Compound & Space group & Method & Heat of formation [eV atom⁻¹] & experimental value \\
\hline
BaN$_{4}$ & I4$_{1}$/amd, tetragonal & r2SCAN+rVV10 & -0.3 & - \\
Hf$_{2}$BN & R-3m, rhombohedral & DFT-r2SCAN & -1.4 & - \\
VS & Pmmn, orthorhombic & DFT-r2SCAN & -1.2 & VS (B8, P63/mmc): formation enthalpy = -188 kJ/mol (298 K) \\
Sr$_{2}$Pb$_{6}$La$_{4}$V$_{5}$S$_{22}$ & P-1, triclinic & r2SCAN+rVV10 & -1.5 & - \\
BiPd$_{2}$RhTe$_{2}$ & Pnma, orthorhombic & DFT-PBEsol & -0.3 & - \\
SrIrO$_{4}$ & C2/c, monoclinic & DFT-r2SCAN & -1.6 & - \\
HgZn$_{6}$O$_{7}$ & R3, rhombohedral & HSEsol & -1.4 & - \\
Bi4W3O15 & Ima2 & DFT-r2SCAN & -1.9 & - \\
Ni$_{6}$Pd$_{5}$Ge$_{6}$ & I4/mmm, tetragonal & DFT-r2SCAN & -0.4 & - \\
Sc6Cu16Al7 & Fm-3m & DFT-r2SCAN & -0.4 & - \\
LaDyO$_{3}$ & Pnma, orthorhombic & r2SCAN+rVV10 & -3.8 & - \\
TiNbCN & P4/mmm, tetragonal & DFT-r2SCAN & -1.2 & - \\